Simulation summary

Sc_ad on Al/Sc-terminated L1_2-Al$_{3}$Sc(100) (bulk-truncated surface, most stable termination) was studied in DFT (r2SCAN) (remark: not checked against measurements; uses lower magnetic states in which it wasn't relaxed), where its Vineyard attempt frequency equals 5.4 THz and its magnitude of the saddle's imaginary frequency equals 1.2 THz. Within B3LYP-D4/C-PCM, the Si–N bond-breaking reaction of SiF$_{3}$-N(SiH$_{3}$)$_{2}$ (a cluster representing silicon nitride) with F⁻ and NH$_{4}$⁺ in water (associative mechanism, 3 additional explicit waters, preformed etchant complex at 1 mol/L) (remark: this method missed its lab check; ωB97M-V's Si-N barriers are far below those from measured etch rates) is found to have a Gibbs energy rise at 25 °C (between the two points that set ωB97M-V's barrier) of 43.8 kJ/mol. A P$_{i}$ center in BN (boron nitride) (F$\bar{4}$3m) (defect charge +1, concentration 1e20 cm⁻³, carrier-phonon scattering not included) was studied in r²SCAN + T-matrix and Boltzmann transport (remark: this method missed its lab check on dopants that give free carriers; the defect's scattering is probably a little low), where its lattice thermal conductivity at 300 K (free paths limited by boundaries to 20 nm) equals 48.3 W/(m K), its lattice thermal conductivity at 300 K (free paths limited by boundaries to 100 nm) equals 99.0 W/(m K) and its lattice thermal conductivity at 300 K (free paths limited by boundaries to 1000 nm) equals 149 W/(m K). An O atom (bonded to 1 In, 1 Ga and 2 Zn; 3.69 Å from the defect) at interstitial H (charge +1; as a hydroxyl; nearest metals Ga at 2.3 Å, Zn at 2.5 Å, Zn at 2.7 Å, In at 2.8 Å and In at 3.5 Å) in a-InGaZnO$_{4}$ cooled at a rate of 270 × 10¹² K/s was studied in DFT (r2SCAN) (remark: such values missed their lab check; a learned potential made the glass; includes a lasting rearrangement of the glass), where its quadrupole coupling C_Q of ¹⁷O equals 2.90 MHz and its field-gradient asymmetry η equals 0.46. the reaction Si2H6* + Cl* → SiH3SiH2* + HCl* on Cu(111) was studied in RPBE//rev-vdW-DF2 (remark: an adsorbate has partly split), where its activation barrier from the separately adsorbed reactants equals 1.06 eV. the gas-phase ion-pair formation e⁻ + CF3Cl → CF3⁺ + Cl⁻ + e⁻ was studied in B2GP-PLYP-D3(BJ)//ωB97X-D3(BJ) (remark: not checked against measurements), where its thermochemical threshold energy at 0 K equals 9.11 eV. Within LDA on r²SCAN+rVV10 geometries, an unsupported (100) nanosheet comprising 6 cationic layers of orthorhombic Pca21-Hf$_{0.5}$Zr$_{0.5}$O$_{2}$ (polar along c, Hf and Zr ordered in alternate layers, after adsorption of 4 H$_{2}$O on each face of the 26 Å² cell) (remark: the same calculation in r2SCAN+rVV10 missed its lab check) is found to have a surface energy (mean of both faces, relative to the crystal and free H2O at 0 K) of -1.76 J/m2 and an energy change from the bare film (per H2O taken up, negative if favorable) of -1.427 eV. Within ωB97M-V//ωB97X-D3(BJ), the gas-phase dissociation Si(iPr)F2⁻ → SiF2⁻ + iPr (remark: not checked against measurements) is found to have a dissociation energy at 0 K of 2.89 eV.